Formula  Space group  System  Functional  Remark  Result
ZrNi2Ga  -  (110) slab, about 8 Å thick, with In for the outermost Ga  HSE03  -  work function φ 3.86 eV
Sc8GeAs5  I-4, tetragonal  Y substitutional on Sc (site 2 of 2), 1 in 16  r2SCAN+SOC  doubtful: it includes the strain energy of another functional's geometry  substitution energy E_sub 0.04 eV
BaGa2Ge2  Cmcm, orthorhombic  -  HSE06 hybrid DFT  doubtful: it includes the strain energy of another functional's geometry  E_f -0.43 eV per atom
SiBiTe3  -  Ge substitutional on Bi in a sheet, 1 in 6  HSE06 hybrid DFT  doubtful: it includes the strain energy of another functional's geometry  substitution energy E_sub 1.09 eV